Computed values

PBE+U predicts that FeAg3Na3O4 (P63mc, #186) has an atomic volume of 17.9 Å³/atom.